First-principles data

crystal & space group & case & functional & substitution energy [eV] \\
\hline
monoclinic H6AlO4Cl & #15 & chlorine-site sulfur, site fraction 1/4 & MACE-MPA-0 (machine-learned potential) & 2.68 \\